With the study of doping limits (r2SCAN+rVV10, against HSE06's band edges), we obtain for CdSc2Se4 (Fd-3m) an EC − EF at the n-type doping limit of -0.55 eV, a p-type doping limit above the VBM of -0.17 eV and a doping limit (lesser of n-type and p-type) of -0.55 eV.